r2SCAN on r2SCAN+rVV10 geometries gives an unsupported ultrathin film of rutile-phase TiO₂ (P42/mnm) consisting of 4 cation planes parallel to (110) (2×1 cell, with 4 H2O taken up on each face per 38 Å² cell) (remark: not checked against measurements; these methods wrongly put other TiO2 phases below rutile) an energy above the bulk rutile polymorph (P42/mnm) plus free H₂O at 0 K of -210.1 meV per cation.
ωB97M-V//ωB97X-D3(BJ) gives gaseous BiF2 (name: bismuth difluoride) (remark: a ground state's spin is unsure) a Bi(6p) character of the attached electron's orbital at the anion's equilibrium geometry of 89 %, a F(2p) character of the attached electron's orbital at the anion's equilibrium geometry of 10 % and an RMS radius of the excess-electron orbital in the relaxed anion of 1.8 Å.
LAK on r2SCAN geometries gives a Zn atom (neighbours O at 1.91, 1.99, 2.04 and 2.18 Å; H at 1.73 Å; nearest metal Zn at 2.84 Å; 1.73 Å from the defect) at interstitial H (charge 0; as H on metal; nearest metals Zn at 1.7 Å, Zn at 1.8 Å, Zn at 2.9 Å, Zn at 3.2 Å and Zn at 3.2 Å) in a-InZnO (In:Zn = 1:5) (remark: a learned potential made the glass; this form is never the stable one in HSE06) an integrated s spin density within the atom's PAW sphere of -0.006 electrons, a l = 1 projected spin population in the atom's PAW augmentation sphere of -0.008 electrons and a d-projected spin population within the atomic PAW sphere of 0.079 electrons.
r2SCAN+rVV10 predicts that (Ca, Hf)-codoped w-Al₀.₇₅Sc₀.₂₅N with Ca on 2.08% and Hf on 2.08% of cation sites (stress-free, one quasi-random Al34Sc12HfCaN48 cell) has an average Born effective charge of Al perpendicular to the c axis of 2.62 e, a mean Z*_zz of Al (z ∥ c) of 2.72 e, an average Born effective charge of Sc perpendicular to the c axis of 2.99 e, a mean Z*_zz of Sc (z ∥ c) of 3.27 e, an average Born effective charge of Ca perpendicular to the c axis of 2.17 e and a mean Z*_zz of Ca (z ∥ c) of 2.16 e.
rev-vdW-DF2//r2SCAN+rVV10 gives the reaction MoO2Cl2 → MoO2Cl2* (between the inhibitors) at a full inhibitor layer of bis(dimethylamino)dimethylsilane (bound by SiMe2(NMe2)2 → SiC6H17N2* + ½ H2; 1.9 per nm²) on Ru (0001), bare (1.57 nm² cell) (remark: not checked against measurements; the inhibitors move aside, over an unknown barrier; the top may be a constrained point on the way into the layer) an apparent barrier (transition state vs. separated reactants) of -0.65 eV.
binary-encounter-Bethe (BEB) theory on Hartree-Fock orbitals with an ωB97M-V threshold gives gaseous GeF2Br (name: bromodifluorogermyl radical) (remark: not checked against measurements) a σ_ion (total, electron impact, 12 eV) of 0.112 Å², a σ_ion (total, electron impact, 15 eV) of 0.839 Å², a σ_ion (total, electron impact, 20 eV) of 2.36 Å², a σ_ion (total, electron impact, 30 eV) of 4.93 Å², a σ_ion (total, electron impact, 50 eV) of 7.21 Å² and a σ_ion (total, electron impact, 70 eV) of 7.85 Å².
r2SCAN on r2SCAN+rVV10 geometries predicts that an N atom (bonded to 2 Si and 3 Ti of the surface) of reacted NF3 (split into N (on Si and Ti), F (on Si) and 2 × F (on Ti)) on clean C54-TiSi₂(001) (coverage 0.64 per nm²) (remark: the thin slab distorts; the surface is metastable, as it has a lower form; other products may be lower) has a Bader effective charge of nitrogen in the ground state of -2.20 e, a Bader charge on core-ionised N, counting the hole's positive charge of -1.73 e and a Bader electrons gained by the adsorbate upon core-hole creation (overestimates the charge transfer) of 0.54.
rev-vdW-DF2//r2SCAN+rVV10 gives the etch step (*Si)2CCl2 + HCl(g) → (*Si)CHCl2 + *SiCl (HCl breaking the C-Si back bond; once the site has reacted with 1 Cl2; C in place of the reacting Si atom) on Si(100)-(2×1):Cl with one Cl per dimer atom (1.18 nm² cell) (remark: not checked against measurements; includes the strain of a crowded layer) a reactant adsorption energy (negative if bound) of -0.15 eV and a product energy relative to the separated reactants of -0.44 eV.
scalar-relativistic r2SCAN predicts that an isolated system of two neutral cadmium atoms (lowest electronic state found, classical scattering by the repulsive part of the potential, by centre-of-mass energy) (remark: not checked against measurements) has a MTCS at 100 eV of 5.45 Å², a MTCS at 300 eV of 3.50 Å², a MTCS at 1000 eV of 1.94 Å² and a MTCS at 3000 eV of 1.07 Å².
HSE06 ΔSCF on r2SCAN+rVV10 geometries gives a Cl atom (bonded to Al of the surface) of reacted HCl (split into Cl (on Al) and H (on O)) on clean (0001) face of Al₂O₃ in the alpha phase (coverage 0.73 per nm²) (remark: not checked against measurements; other products may be lower) a Cl 2p3/2 XPS chemical shift referenced to the Cl atom bonded to H in the free HCl molecule of -3.77 eV.
ωB97M-V/SMD//B3LYP-D4 with no outer waters predicts that [Ag(NH₂OH)₂(H₂O)]+ in water (T-shaped, singlet, ligand bound by 2 amine N, protonated at O on N ×2; ligand, in any protonation state: hydroxylamine) has an energy of the highest occupied molecular orbital of -9.819 eV, an E_LUMO (possibly a diffuse state) of 0.696 eV, a solvation energy from a continuum solvent model of -275.7 kJ/mol and a μ (center-of-mass origin) of 0.07 D.
DFT (r2SCAN) gives As substituting for N at a c-type threading screw dislocation (TSD) in gallium(III) nitride [P6₃mc] (Burgers vector [0001], line along [0001], lowest core structure found, one defect per 10.4 Å of line) a shortest interatomic distance to As at the core in charge state +2 of 1.86 Å, a net atomic charge of As at the dislocation core from Löwdin population analysis, charge state +2 of 0.48 e, a distance r from the core center, most stable site, charge state +2 of 0.3 Å and an excess Voronoi cell volume in the defect-free core at its preferred segregation site (charge state +2) of -3.9 %.
hybrid DFT (HSE06) gives C on O's site in a stack of monoclinic HfO₂(010) between TiN(001) electrodes (2.2 Å from the electrode's outer plane at interface 1, at a site bonded to 3 Hf + 1 Ti, 9.4×10¹³ per cm²) (remark: one site in one model; includes another atom's leaving its site; includes a wider rearrangement of the stack; not checked against measurements) an energy of formation with respect to graphite and isolated O₂ molecules, with the Fermi level set by the electrode of 4.58 eV.
ωB97X-D3(BJ) predicts that the gas-phase reaction Al(CH3CH(CH3)O)(CH3)2 + cyclo[NHSiH2NHSiH2] → Al(cyclo[NSiH2NHSiH2])(CH3)2 + CH3CH(CH3)OH (second reactant: a molecular model of a silazane ring of two Si; surface modeled: silicon nitride) (remark: a structure keeps a stray imaginary mode) has a ΔS_rxn at 298 K and 1 bar of -3.6 J/(mol K) and a reaction zero-point energy change ΔE_ZPE of 1.1 kJ/mol.
LAK gives hcp magnesium metal [P6₃/mmc] (r2SCAN structure) a Fermi velocity averaged over the Fermi surface of 11.7 ×10⁵ m/s.
DFT (r2SCAN) predicts that (Ca, Sn)-codoped w-GaN with Ca on 16.7% and Sn on 16.7% of cation sites (stress-free, one quasi-random Ga32Ca8Sn8N48 cell) (remark: not checked against measurements) has an ε_11^S (static, ⊥ c) of 11.15 and a static k value along c at fixed strain of 12.76.
CCSD(T)//PBE0-D3(BJ) gives the gas-phase reaction CuCp(OH2) → CuCp + H2O a bond dissociation enthalpy (BDE) at 298 K of 89.1 kJ/mol.
scalar-relativistic r2SCAN predicts that a pair of neutral Sr and La atoms in vacuum (lowest electronic state found, relative to the separate atoms) (remark: not checked against measurements; r2SCAN's free La atom has a configuration that isn't the lowest in CCSD(T)) has a V(r = 1.1 Å) of 182.0 eV, a V(r = 1.2 Å) of 126.1 eV, a V(r = 1.3 Å) of 87.47 eV, a V(r = 1.4 Å) of 60.65 eV, a V(r = 1.5 Å) of 42.40 eV and a V(r = 1.6 Å) of 29.75 eV.
DFT (r2SCAN) predicts that a freestanding 0.66 nm thick membrane with (100) surface orientation, made of niobium metal [Im-3m] (4 atomic layers, 300 K, current along [001], by projection on atomic spheres) (remark: magnetic here, unlike the bulk, perhaps spuriously; functionals differ widely on its moments) has a fraction of the ballistic conductance carried by layer 1 from the top of 32.9 % and a fraction of the ballistic conductance carried by layer 2 from the top of 17.1 %.
r2SCAN with HSE06 band edges + a polaron self-interaction correction predicts that a Cd-for-Al substitution in ordered Ga₀.₁₂₅Al₀.₈₇₅N [Cm] (an ordered alloy, on the 2a site with 4 N neighbours at a mean 1.90 Å) (remark: may be too deep; the host's gap may be too narrow; this method missed its lab check) has a (0/-) charge transition level above the VBM of 1.26 eV and a (0/-) charge transition level below the CBM of 3.97 eV.
DFT-LDA predicts that a parallel bilayer of CdI2-type ZnCl2 on H-MoTe2 sliding from AbA BcA to AbA CaB stacking (sites lettered from the bottom, anions in capitals, strained to a common lattice) (remark: not checked against measurements; the LDA lacks long-range dispersion) has an interlayer binding energy (in AbA BcA stacking) of 8.70 meV/Å².
PBEsol on r2SCAN geometries predicts that 1/2[1-11](110) slip in cobalt aluminide [Pm-3m] (under 3% tensile strain along the plane's normal, counting the work against that constant stress) (remark: not checked against measurements) has a γ_usf with in-plane atomic positions held fixed and relaxation along the plane normal of 1167 mJ/m² and a GSFE at full slip (normal relaxation only) of 1092 mJ/m².
r2SCAN+rVV10 gives TiO₂:Sb,N (α-PbO₂ structure, 1 Sb_Ti and 1 N_O per cell of 8 f.u.) (lowest arrangement found, stress-free, space group P1) (remark: not checked against measurements; the α-PbO2-type cell's phonons weren't tested) a shortest crystallographic axis length of 4.566 Å, a length of the second-longest cell vector of 4.928 Å, a lattice constant along the longest crystallographic axis of 5.528 Å, a V per formula unit of 31.10 Å3 and a Δr_max from ideal atomic positions of 0.16 Å.
ωB97M-V//PBE0-D3(BJ) gives the gas-phase reaction PdI → Pd + I (remark: not checked against measurements) a bond dissociation enthalpy (BDE) at 298 K of 172.5 kJ/mol, a G(products) − G(reactants) at 298 K and 1 bar of 149 kJ/mol, a G(products) − G(reactants) at 500 K and 1 bar of 133 kJ/mol and a G(products) − G(reactants) at 700 K and 1 bar of 116 kJ/mol.